CsIrF6 (space group R-3m), [0001] axis strained uniaxially by +0.75% | vdW-DF-C09 (remark: doubtful: the average over energy may be far from the value at the Fermi level itself, and can even change the other way) | D(E) averaged from about 0.2 eV below to about 0.2 eV above E_F 0.966 states/eV per atom
Ti8Cr (space group I4/mmm) | r2SCAN | D(E) averaged from about 0.2 eV below to about 0.2 eV above E_F 1.699 states/eV per atom
TaFeIrNi (space group Pmmm) | PBEsol+DMFT | theoretical electronic band gap 0.00 eV
KNaCdSnS4 (space group I-4), ordering with I-4 symmetry, 33% of pairs unlike | PBEsol | enthalpy of formation -0.72 eV per atom
TiMo3 (space group Fm-3m), +1% (111) biaxial strain | r2SCAN+rVV10 | theoretical electronic band gap 0.00 eV
MnCo4Al2Ga (space group Pmmm) | r2SCAN (remark: doubtful) | atomic volume 11.6 Å³ per atom
PdTe2Br6 (space group P-1) | rVV10 | lattice parameter a 5.131 Å | length of lattice vector b 6.766 Å | length of lattice vector c 9.172 Å | ρ 4.673 g cm⁻³ | average nearest-neighbor distance ⟨d_NN⟩ 2.546 Å | minimum first-shell coordination distance d_min of Te 2.551 Å
LuAu2 (space group P6/mmm) | PET-OMat-S (machine-learned potential) | atomic volume 21.1 Å³ per atom
orthorhombic magnesium silicon nitride, pressurized to 4 GPa | r2SCAN | onset of the high-absorption region (α ≥ 10/μm) 6.130 eV | reflectivity R(λ = 589 nm) 11.64 % | index of refraction at 589 nm 2.035 | k (589 nm) 0.000 | index of refraction at 193 nm 2.948 | k (193 nm) 0.451
Ir4PdNi (space group Amm2) | r2SCAN | enthalpy of formation 0.12 eV per atom
NaP3O8 (space group C2/m), [001] axis strained uniaxially by -1% | GW (G₀W₀@HSE06) | theoretical E_g^dir 8.983 eV
Ga4Al3Sb2As5 (space group Imm2) | GFN1-xTB (tight binding) | atomic volume 24.3 Å³ per atom